DFT results

Q: What does DFT-LDA give for Bi4O4IBr3 (space group Pm) (remark: doubtful: it includes the strain energy of another functional's geometry)?
A: The formation energy is -1.2 eV/atom.

Task: estimate the DFT (PBEsol) result for CsKNO8I (space group I-4m2) (remark: doubtful: it includes the strain energy of another functional's geometry).
Answer: formation energy -0.5 eV/atom